At the r2SCAN+U level, KVO(PO$_4$) (potassium vanadyl phosphate) in P2$_1$2$_1$2$_1$ shows an avg. Bader charge (K) of 0.90 e, an avg. Bader charge (V) of 2.12 e, an avg. Bader charge (P) of 3.87 e and an avg. Bader charge (O) of -1.38 e.